1. Ca2RhZn6 [P-3m1]: DFT-r2SCAN bulk modulus 71 GPa
2. monoclinic GaMgGeN3 [Cc]: DFT-r2SCAN bulk modulus 173 GPa
3. Ta6Ni7 [R-3m]: DFT-r2SCAN bulk modulus 229 GPa
4. TiPtAl [P63/mmc]: DFT-PBEsol bulk modulus 174 GPa
5. orthorhombic Rh48W15Ca [Fmm2]: DFT-PBEsol bulk modulus 308 GPa
6. monoclinic RaGe7N10 [Pc]: DFT-r2SCAN bulk modulus 133 GPa
7. triclinic AuCd7Ag16Si8O32 [P1]: DFT-r2SCAN bulk modulus 81 GPa
8. zinc-blende aluminum arsenide: r2SCAN+rVV10 bulk modulus 77 GPa; vs lab value: bulk modulus 77 GPa (zincblende)
9. HfZrC [Imma]: DFT-r2SCAN bulk modulus 142 GPa
10. orthorhombic EuSr3O4 [Cmmm]: r2SCAN+rVV10 bulk modulus 99 GPa
11. triclinic Ga5Cd4KS12 [P1]: r2SCAN+rVV10 bulk modulus 39 GPa
12. YBi3O6 [R-3]: DFT-r2SCAN bulk modulus 54 GPa
13. hexagonal Rh6SrAs4 [P-6m2]: DFT-r2SCAN bulk modulus 179 GPa
14. orthorhombic AlZr3N [Cmcm]: DFT-r2SCAN bulk modulus 146 GPa
15. orthorhombic Ti2CaSrO6 [Cmcm]: DFT-r2SCAN bulk modulus 189 GPa
16. orthorhombic ZnRu5Sc6 [Immm]: DFT-r2SCAN bulk modulus 138 GPa
17. monoclinic Al2Ca2Ge3 [C2/m]: DFT-r2SCAN bulk modulus 56 GPa
18. monoclinic SnCdCu2TeS3 [Cm]: DFT-r2SCAN bulk modulus 64 GPa
19. hexagonal Pt7Mg12Ca2 [P-6]: DFT-r2SCAN bulk modulus 77 GPa
20. orthorhombic ZnZr2As [Amm2]: DFT-r2SCAN bulk modulus 129 GPa
21. Fe8Co2Si [R-3m]: DFT-r2SCAN bulk modulus 181 GPa
22. YPd4Au7 [P-1]: DFT-r2SCAN bulk modulus 147 GPa
23. rhombohedral Ta2Zr2C3 [R-3m]: DFT-r2SCAN bulk modulus 244 GPa
24. tetragonal Zn2Pd2La [I4/mmm]: DFT-r2SCAN bulk modulus 97 GPa